{"compound": "Au2CuIn", "space_group": "P4/mmm, no. 123", "system": "+1% isotropic strain within the (001) plane", "method": "DFT (PBE)", "strain normal to the (001) plane [%]": -1.627}
{"compound": "Pb2NbZrO6", "space_group": "P4/mmm", "system": "+2% biaxial strain in the (001) plane", "method": "DFT (PBE)", "strain normal to the (001) plane [%]": -1.365}
{"compound": "Ba2ZrTiO6", "space_group": "P4/mmm, no. 123", "system": "-2% isotropic strain within the (001) plane", "method": "DFT (PBE)", "strain normal to the (001) plane [%]": 1.353}
{"compound": "Na6AsPSe8", "space_group": "P-4, no. 81", "system": "-1.5% isotropic strain within the (001) plane", "method": "DFT (PBEsol)", "strain normal to the (001) plane [%]": 1.374}
{"compound": "Ba2HfPbO6", "space_group": "P4/mmm", "system": "-0.75% biaxial strain in the (001) plane", "method": "DFT (PBEsol)", "strain normal to the (001) plane [%]": 0.421}
{"compound": "Cd2HgTe3", "space_group": "I-4m2, no. 119", "system": "-1.6% isotropic strain within the (001) plane", "method": "DFT (PBEsol)", "strain normal to the (001) plane [%]": 2.194}
{"compound": "Ga3SbS4", "space_group": "I4/mmm, no. 139", "system": "-4.5% isotropic strain within the (001) plane", "method": "r2SCAN meta-GGA", "strain normal to the (001) plane [%]": 4.065}
{"compound": "Fe3Ni2", "space_group": "P4/mmm, no. 123", "system": "+1% isotropic strain within the (001) plane", "method": "DFT (PBEsol)", "strain normal to the (001) plane [%]": -0.944}
{"compound": "CoAgAl2", "space_group": "P4/mmm, no. 123", "system": "-1.2% isotropic strain within the (001) plane", "method": "DFT (PBEsol)", "strain normal to the (001) plane [%]": 1.990}
{"compound": "trilayer nickelate La438", "system": "-1% isotropic strain within the (001) plane", "method": "DFT (PBE)", "strain normal to the (001) plane [%]": 0.615}
{"compound": "YPbPS", "space_group": "P4/mmm, no. 123", "system": "+2.4% isotropic strain within the (001) plane", "method": "DFT (PBE)", "strain normal to the (001) plane [%]": -0.631}
{"compound": "MgV2O4", "space_group": "I41/amd", "system": "+0.5% biaxial strain in the (001) plane", "method": "DFT (PBEsol)", "strain normal to the (001) plane [%]": -0.634}
{"compound": "Sc2TaVO8", "space_group": "I-4, no. 82", "system": "+1.5% isotropic strain within the (001) plane", "method": "r2SCAN meta-GGA", "strain normal to the (001) plane [%]": -1.062}
{"compound": "Ir2Pd", "space_group": "I4/mmm, no. 139", "system": "+1.6% isotropic strain within the (001) plane", "method": "DFT (PBEsol)", "strain normal to the (001) plane [%]": -1.711}
{"compound": "TiHfCN", "space_group": "P4/mmm, no. 123", "system": "+1% isotropic strain within the (001) plane", "method": "DFT (PBEsol)", "strain normal to the (001) plane [%]": -0.393}
{"compound": "HfZr2CN2", "space_group": "I4mm, no. 107", "system": "+0.8% isotropic strain within the (001) plane", "method": "DFT (PBE)", "strain normal to the (001) plane [%]": -0.358}
{"compound": "Fe2SSe", "space_group": "P4/nmm", "system": "+1.5% biaxial strain in the (001) plane", "method": "rev-vdW-DF2", "remark": "doubtful", "strain normal to the (001) plane [%]": -1.627}
{"compound": "ZrSi5N8", "space_group": "I-4, no. 82", "system": "-0.75% isotropic strain within the (001) plane", "method": "DFT-LDA", "strain normal to the (001) plane [%]": 1.151}
{"compound": "Zr3Ti3In2C2", "space_group": "P-4m2", "system": "+2.25% biaxial strain in the (001) plane", "method": "DFT (PBE)", "strain normal to the (001) plane [%]": -1.123}
{"compound": "RbMnTe2", "space_group": "I-4m2, no. 119", "system": "-1.5% isotropic strain within the (001) plane", "method": "DFT (PBEsol)", "strain normal to the (001) plane [%]": 2.784}
{"compound": "Rb2MgZnF6", "space_group": "P4/mmm, no. 123", "system": "-0.75% isotropic strain within the (001) plane", "method": "DFT (PBEsol)", "strain normal to the (001) plane [%]": 0.600}
{"compound": "Na2MnZnSb2", "space_group": "P-4m2, no. 115", "system": "+2% isotropic strain within the (001) plane", "method": "DFT (PBE)", "strain normal to the (001) plane [%]": -1.402}
{"compound": "VHfCN", "space_group": "P4/mmm, no. 123", "system": "+1% isotropic strain within the (001) plane", "method": "DFT (PBE)", "strain normal to the (001) plane [%]": -0.311}
{"compound": "NiFe", "space_group": "P4mm, no. 99", "system": "-1% isotropic strain within the (001) plane", "method": "DFT (PBE)", "strain normal to the (001) plane [%]": 1.023}